Calculated properties

Formula	Symmetry	Method	Volumetric mass density [g/cm3]	Formation energy ΔE<sub>cp</sub> relative to the most competing phases [meV per atom]	Cohesive energy (E<sub>coh</sub>) [eV/atom]	Electronic density of states at the Fermi level N(E<sub>F</sub>) [per eV per atom]
orthorhombic CrNNaO	#24	r2SCAN+rVV10	3.36	207	4.39	0.16